DFT results

## Cs3As2Cl9 (No. 164), at 300 kelvin
r2SCAN+rVV10 results
κL along a: 0.53 W/m·K
κ_lat (b axis): 0.53 W/m·K
κ_lat (c axis): 0.49 W/m·K

## sodium thallium oxide (NaTlO2) (No. 166), hole-type charge carriers
r2SCAN+SOC results
remark: The undoped crystal's own electrons and holes change the coefficient by 10 μV/K or more up to 10¹⁹ per cm³ at 900 K, and the second set's often at heavier doping and lower temperature too. Those values hang on the gap, and on giving electrons and holes the same relaxation time. r2SCAN usually makes a gap too narrow. HSE06 gives these bands a gap of 1.80 eV
max. power factor/τ (T = 300 K): 26 ×10¹⁰ W/(m K² s)
max. power factor/τ (T = 600 K): 59 ×10¹⁰ W/(m K² s)
max. power factor/τ (T = 900 K): 70 ×10¹⁰ W/(m K² s)

## intermetallic BaGa4 (No. 139)
r2SCAN results
energy below which phonons contribute half of the electrical resistivity at 77 K: 11 meV

## CdAlSbSe (R3m)
r2SCAN results
refractive index n⊥ for polarisation normal to c: 2.850
nc: 2.864

## tungsten hexachloride (WCl6) (No. 164)
r2SCAN+rVV10 and r2SCAN results
Fröhlich coupling constant α for electrons: 1.63
polaron binding energy for electrons: 61 meV
effective mass of the electron polaron: 1.5 mₑ
Fröhlich electron-phonon coupling parameter for holes: 2.11
polaron binding energy Ep (holes): 79 meV
effective mass of the hole polaron: 3.0 mₑ

## thallium gadolinium sulfide (TlGdS2) (No. 166)
r2SCAN+rVV10 and HSE06 results
clamped-ion dielectric permittivity ε(∞): 6.44
phonon contribution to the static permittivity: 15.1
refr. index: 2.54
Δn: 0.093
electronic zero-frequency reflectivity R(0): 0.189
clamped-ion polarisability: 16.2 Å³ per formula unit

## Ba2Si3O8 (P21), at 300 K
r2SCAN results
intragrain lattice thermal conductivity along a for a grain size of 100 nm: 1.0 W/m·K
κL along b in a single 100 nm grain: 1.9 W/m·K
intragrain lattice thermal conductivity along c for a grain size of 100 nm: 1.1 W/m·K

## BS2F3 (No. 15), electron transport
r2SCAN+SOC results
max. power factor/τ (T = 300 K): 14 ×10¹⁰ W/(m K² s)
max. power factor/τ (T = 600 K): 27 ×10¹⁰ W/(m K² s)
max. power factor/τ (T = 900 K): 32 ×10¹⁰ W/(m K² s)